DFT results

We ran LDA on ZrNbMnFe (space group F4̄3m) and found that its cell volume per atom is 14 A^3/atom.
When Ba₂MnIn₂O₆ (space group R3̄m) is calculated with OFR2, the magnetic moment is 0.3 μB per atom.
When SnMoO₄ (space group I4₁md) is calculated with PBEsol, the electronic density of states near the Fermi level (within about 0.4 eV) is 0.286 states/eV per atom, the degree of spin polarisation around E_F is 31.02 % and the maximum site-projected spin moment is 1.583 Bohr magnetons.
We ran PBEsol on Ba₂Cu₄Sn₃Bi (space group P4̄m2) and found that its electronic density of states near the Fermi level (within about 0.2 eV) is 0.463 states/eV per atom.
We ran rMS-RPBEl on Nb₄Co₃Ni₃Al₂ (space group Pm) (remark: doubtful: it includes the strain energy of another functional's geometry) and found that its ΔH_f is -0.3 eV/atom.
We ran r2SCAN on V₅Mo (space group P3̄m1) and found that its a is 4.251 Å, its c-axis length is 5.220 Å, its theoretical density is 7.128 g/cm^3 and its average nearest-neighbor distance is 2.564 Å.
When CuS₂O₇ (space group P1̄) (pressurized to 3 GPa) is calculated with r2SCAN, the maximum site-projected spin moment is 0.749 Bohr magnetons.
We ran HSE06 on BaZrSn₂O₆ (space group P4mm) (remark: doubtful) and found that its CBM effective mass is 0.58 mₑ.
When VFePd4 (space group Cmmm) (on the lattice of NbFePd4) is calculated with PBEsol (remark: doubtful), the magnetic moment is 0.0 μB per atom.
We ran LAK on ordered Sc₀.₆In₀.₂Al₀.₂N (space group R3m) (biaxial ε_∥ = +1.5%, (101̄0) plane) and found that its computed direct band gap is 2.183 eV.
When Sc₂AsBi (space group P4/mmm) is calculated with MS1, the cell volume per atom is 24 A^3/atom.
When K₂TaRuO₆ (space group Fm3̄m) is calculated with r2SCAN (remark: not the ground state), the electronic density of states near the Fermi level (within about 0.2 eV) is 0.177 states/eV per atom, the degree of spin polarisation around E_F is 51.36 %, the Hill shear modulus is 124.0 GPa, the VRH Young's modulus is 307.2 GPa, the second-order elastic constant C11 is 422.4 GPa and the second-order elastic constant C12 is 82.75 GPa.
When KBaSb (space group F4̄3m) is calculated with PBEsol, the cell volume per atom is 45 A^3/atom.
We ran MACE-MPA-0 (machine-learned potential) on PdNi2B (space group Cmcm) (+0.5% biaxial strain in the (001) plane) and found that its strain-induced change in total energy is 0.409 meV atom⁻¹ and its mean in-plane stress (negative in compression) is 1.232 GPa.
We ran HSE06 on CoCu3Sn4 (space group P-3m1) and found that its cell volume per atom is 18 A^3/atom.
We ran MACE-MPA-0 (machine-learned potential) on TaMoCo₅Rh (space group P4/mmm) and found that its second-order elastic constant C44 is 155.1 GPa, its Poisson's ratio ν_H in the Hill approximation is 0.281, its aggregate compressional wave velocity V_P is 6.039 km/s, its v_t (polycrystal) is 3.330 km/s and its Debye temperature derived from elastic moduli is 476.8 K.